Calculated properties

Formula	Symmetry	Functional	Average electron effective mass [m0]
Sb₄TeSe₃I₄	P3m1	rVV10	1.14